PBEsol (partly with r²SCAN force constants) + T-matrix and Boltzmann transport predicts that a Na dopant on a C site (Na_{C}) in 4H-SiC (4H polytype, hexagonal (h) C site, charge +2, 1 unpaired electron, Na relaxed off the site, like an interstitial beside a vacancy, no free-carrier scattering, 1e20 defects/cm³, averaged over directions) (remark: the same calculation in r2SCAN missed its lab check on dopants that give free carriers; the defect's scattering is probably a little low; leaves out scattering by the defect's spin or reorientation; may not be converged in the phonon mesh; from a small supercell, whose images affect the defect strongly; rough, as a distortion around the defect is nearly unstable; sensitive to a small gap between the defect's levels) has a lattice thermal conductivity κL at 200 K of 194 W/m·K, a lattice thermal conductivity κL at 400 K of 105 W/m·K and a lattice thermal conductivity κL at 600 K of 76.9 W/m·K.